Simulation summary

Task: estimate the r²SCAN result for the Ce_Al defect in Al₃InP₄ (space group P4̄3m, #215) (an ordered alloy).
Answer: nearest-neighbour Ce–P distance, charge state +1 2.66 angstrom, off-center displacement of Ce (charge state +1) 0.54 angstrom, nearest-neighbour Ce–P distance, charge state 0 2.76 angstrom and off-center displacement of Ce (charge state 0) 0.08 angstrom

Q: What does optB88-vdW//rev-vdW-DF2 give for Ir(CH₂CHCH₂)(CO)₃* → Ir(CO)₃* + CH₂CHCH₂* on NH-precovered Ir(211) (7.7 NH/nm²) (1.82 nm² cell) (remark: the same calculation in rev-vdW-DF2 missed its lab check on clean surfaces' barriers; the barrier may be far too high, as the path may not begin at the reactant's lowest pose)?
A: The transition-state energy relative to the gas-phase reactant is -1.80 eV and the change in transition-state energy from the clean surface, with both energies relative to the gas is 1.81 eV.

Q: What does HSE06 give for the C_O defect in alpha-Al₂O₃ (net spin 1 μB at charge -1 and 0 μB at charge -2, in a metastable form at charge -1)?
A: The double acceptor level (-/2-) above E_v is 4.21 eV and the double acceptor level (-/2-) below E_c is 3.91 eV.

Q: What does rev-vdW-DF2//r²SCAN+rVV10 give for initially bare rutile GeO2(110), after replacing 3.7 O per nm² by 2 Cl each (1.07 nm² cell) (remark: sensitive to the slab's thickness)?
A: The ΔE_vac vs. the unmodified surface (referenced to the potential deep in the slab) is -0.03 eV.

Q: What does HISS give for C interstitial near the amorphous SiO₂/amorphous InGaZnO₄ interface (1.4 Å into the amorphous InGaZnO4 from interface 2, bonded to 1 Ga + 2 O at charge +2, bonded to 2 O + 1 Zn at charge 0, Fermi level at the VBM of amorphous InGaZnO4, against graphite) (remark: one site in one model; includes a wider rearrangement of the stack; not checked against measurements)?
A: The ΔE_f, charge state +1 is 0.13 eV.

Task: estimate the ωB97X-D3(BJ) result for the gas-phase ligand exchange PtH(MeCp)(CH3)2 + BH3 → PtH2(MeCp)(CH3) + BH2CH3.
Answer: change in entropy from reactants to products at 298 K and 1 bar 17.4 J/(mol K) and reaction zero-point energy change ΔE_ZPE 2.3 kJ/mol

Task: estimate the RPBE//rev-vdW-DF2 result for the reaction AlH2(EtCp)* → AlH(EtCp)* + H* on Al-terminated Ni2Al3(10-11) (remark: an adsorbate's ring lies on the surface, and has nearly left its metal; the top lies below the separated reactants or products).
Answer: E_TS − E_IS, with the adsorbed reactant as initial state -0.45 eV

Task: estimate the r²SCAN+rVV10 result for the reaction Al(CH3)3(g) → Al(CH3)2* + CH3* (dissociative adsorption; Al(CH3)2 goes to the N atom and CH3 to the Al atom) at two top atoms that face each other across a trough (bare Al and bare N) on clean AlN(101̄0) surface (1.23 nm² cell) (remark: this method missed its lab check on barriers; the saddle may be that of another motion).
Answer: activation barrier from the adsorbed state 0.39 eV, saddle-point energy relative to the separated reactants -2.63 eV and reverse activation barrier E_a(rev) 0.73 eV

Q: What does LDA give for ZnO in the zinc blende structure with lithium occupying 4.17% of the cation sites and compensating vacancies at 2.08% of the oxygen sites (stress-free, one quasi-random Zn46Li2O47 cell) (remark: not checked against measurements)?
A: The energy relative to the wurtzite-type (B4) structure is 13.2 meV per formula unit.

Task: estimate the HSE06 on r²SCAN geometries result for an O atom (bonded to 4 Zn; 3.73 Å from the defect) at interstitial H (charge +1; as a hydroxyl; nearest metals Zn at 2.3 Å, Zn at 2.5 Å, Ga at 2.6 Å, Zn at 2.8 Å and Zn at 2.9 Å) in a-GaZnO (Ga:Zn = 1:2) (remark: such values missed their lab check; a learned potential made the glass).
Answer: oxygen-17 quadrupolar coupling C_Q -1.27 MHz

Q: What does PBEsol ΔSCF on HSE06 geometries give for an O atom (bonded to 1 H at 0.99 Å and 2 Al at 1.79 to 1.83 Å; bonded to the added H; 3.7 Å into the amorphous Al2O3 from the interface) at interstitial H (charge +1; 4.5 Å into the amorphous Al2O3 from the interface) in a stack of amorphous Al2O3 on β-Ga2O3(-201) (remark: atoms' shifts narrowly missed their lab check; one small model of the interface; the glass has partly ordered; includes a wider rearrangement of the stack)?
A: The O 1s CLS vs. the same atom with the defect absent is 1.31 eV, the initial-state O 1s binding energy shift relative to the same atom in the defect-free structure is 0.97 eV and the core-hole screening contribution to the O 1s shift with respect to the same atom in the absence of the defect is 0.34 eV.

Q: What does HSE06 give for Mn on Ti's site in tetragonal SrTiO3 (space group I4/mcm) (charge -1, spin 2, about C1 symmetry, nucleus: O with 1 Ti at 1.88 Å, 1 Mn at 1.98 Å and 4 Sr at 2.67 to 2.83 Å, 1.98 Å from the atom with the most spin) (remark: some of the distortion may be the host's own)?
A: The ¹⁷O HFC principal value A_ii (lowest in magnitude) is -1.47 MHz, the oxygen-17 hyperfine interaction tensor eigenvalue with the middle absolute value is -2.64 MHz, the largest-magnitude principal value of the ¹⁷O hyperfine tensor is -3.23 MHz and the A_iso^core(¹⁷O) is 0.13 MHz.

Task: estimate the rev-vdW-DF2 result for the loss of one H atom from adsorbed CNH₂ to the Co/Si-terminated CoSi₂(110) surface, leaving CNH* and H* (remark: this method missed its lab check).
Answer: E_TS − E_IS, with the adsorbed reactant as initial state 1.05 eV

Q: What does transition-state theory with Eckart tunneling on ωB97M-V//ωB97X-D3(BJ) give for the gas-phase abstraction from the aluminum complex Al(N(CH₃)₂)3 by NH₂, yielding Al(CH₃NCH₂)(N(CH₃)₂)2 and NH₃ (remark: in ωB97M-V at 300 °C it's limited by collisions, so only an upper bound; overstated, as the saddle lies below the reactants)?
A: The common logarithm of the high-pressure limiting rate coefficient in cm³ molecule⁻¹ s⁻¹ at 100 °C is -9.2, the common logarithm of the high-pressure limiting rate coefficient in cm³ molecule⁻¹ s⁻¹ at 200 °C is -9.2, the common logarithm of the high-pressure limiting rate coefficient in cm³ molecule⁻¹ s⁻¹ at 300 °C is -9.1 and the common logarithm of the high-pressure limiting rate coefficient in cm³ molecule⁻¹ s⁻¹ at 400 °C is -9.1.

Task: estimate the G0W0@ωB97X-D3(BJ)//ωB97X-D3(BJ) result for gaseous CCl3O (name: trichloromethoxy radical) (remark: not checked against measurements).
Answer: binding energy of occupied level 7 counted down from the HOMO, degenerate levels counted once 12.9 eV, binding energy of occupied level 8 counted down from the HOMO, degenerate levels counted once 13.0 eV, binding energy of occupied level 9 counted down from the HOMO, degenerate levels counted once 13.3 eV, binding energy of occupied level 10 counted down from the HOMO, degenerate levels counted once 13.4 eV, binding energy of occupied level 11 counted down from the HOMO, degenerate levels counted once 13.7 eV and binding energy of occupied level 12 counted down from the HOMO, degenerate levels counted once 14.7 eV

Q: What does detailed balance with unit sticking on RPBE//rev-vdW-DF2 give for AlH(CH₃)Cl adsorbed on the Al/Cu-terminated (101) surface of θ-CuAl₂ (remark: the same calculation in rev-vdW-DF2 missed its lab check on binding energies)?
A: The log10 of the desorption rate constant in s⁻¹ at 200 °C is 9.9, the log10 of the desorption rate constant in s⁻¹ at 300 °C is 11.1 and the log10 of the desorption rate constant in s⁻¹ at 400 °C is 12.0.

Task: estimate the HSE06 ΔSCF on r²SCAN+rVV10 geometries result for a C atom (in C2H5Zn; bonded to 2 H, C and Zn) of the adsorbed product of the step C-H* + ZnEt2 → C-ZnEt* + C2H6 on hydrogen-terminated diamond(111) with one H per top C atom (coverage 1.14 per nm²) (remark: its lab check passed, but had no case like this; the product may have lower forms).
Answer: E_B(C 1s) (adsorbate-free surface E_vac = 0, calibrated to one experimental line) 287.94 eV and XPS chemical shift of C 1s from the substrate component -0.29 eV

Q: What does HSE06 ΔSCF on r²SCAN geometries give for a Zn atom (with a share of the trapped electrons; neighbours O at 1.97, 2.08 and 2.19 Å; nearest metal Ga at 2.56 Å; 1.3 Å from the defect) at an O vacancy (charge 0; the missing O was bonded to 1 Ga and 2 Zn; nearest metals Zn at 1.3 Å, Ga at 1.6 Å, Ga at 2.8 Å, Zn at 2.9 Å and Zn at 3.4 Å) in amorphous In-Ga-Zn-O (In:Ga:Zn = 1:3:6) (remark: not checked against measurements; a learned potential made the glass)?
A: The Zn 2p chemical shift in binding energy, referenced to the average of all Zn sites in the defect-free film is 0.00 eV.

Task: estimate the optB88-vdW//rev-vdW-DF2 result for the loss of one H atom from adsorbed H₂O to the Ru(0001) surface, leaving OH* and H*, at a CO precoverage of 9.8 per nm² (1.02 nm² cell) (remark: not checked against measurements).
Answer: reaction energy relative to isolated adsorbed species, without coadsorbate interactions 0.02 eV

Q: What does r²SCAN give for an O atom (bonded to 3 In; to 4 In without the defect; 2.34 Å from the defect) at an O vacancy holding one H (charge -1; as H on metal; the missing O was bonded to 2 In, 1 Ga and 1 Zn; nearest metals Zn at 1.8 Å, Ga at 2.0 Å, In at 2.2 Å, In at 2.6 Å and In at 3.3 Å) in amorphous In-Ga-Zn-O (In:Ga:Zn = 3:2:1) (remark: such values missed their lab check; a learned potential made the glass; it may ionize in a larger cell; metals trap two of the electrons, and in HSE06 such forms are almost never as stable as charge +1; includes a lasting rearrangement of the glass)?
A: The oxygen-17 quadrupolar coupling C_Q is 4.78 MHz and the EFG asymmetry parameter η is 0.41.

Q: What does r²SCAN give for Bᵢ migration in CMo₂ (space group Pbcn, #60) (at the highest saddle for diffusion within the (010) plane, B next to 1 C, host C displaced off the lattice sites)?
A: The B vibrational energy ħω (lowest of three modes, frozen host lattice) is 73 meV, the second-lowest of the three local vibrational mode energies of B (host atoms fixed) is 78 meV and the vibrational quantum hν of B in a rigid host (stiffest of three modes) is 88 meV.

Task: estimate the r²SCAN-D4//ωB97X-D3(BJ) result for the gas-phase dissociation Ti(OMe)4(SMe2) → Ti(OMe)4 + Me2S (remark: not checked against measurements).
Answer: bond dissociation energy at 0 K 0.33 eV

Q: What does rev-vdW-DF2 give for the band of the symmetric C-H stretch of CH2 bonded to C and Rh (mixed with the antisymmetric C-H stretch of CH3 bonded to C; symmetric C-H stretch of CH3 bonded to C; one mode per cell) at the reacting site after the step ZnEt2 → ZnEt* + Et* on adsorbate-free Rh(111) (1.0 nm² cell) (remark: not checked against measurements; the product may have lower forms)?
A: The infrared band strength per cell for out-of-plane polarisation is 11 km/mol.

Task: estimate the optB88-vdW//rev-vdW-DF2 result for HCOOH* + I* → HCOO* + HI* on Mo(110) (5.3 I/nm² precoverage) (1.12 nm² cell) (remark: the same calculation in rev-vdW-DF2 missed its lab check on clean surfaces' barriers; the layer rearranges into a higher form than its reference, and a lower one may exist).
Answer: activation barrier with respect to the separately adsorbed reactants 1.28 eV, E_a of the reverse step, with the products adsorbed apart as the reference 0.68 eV and change in transition-state energy from the clean surface, with both energies relative to the gas 1.78 eV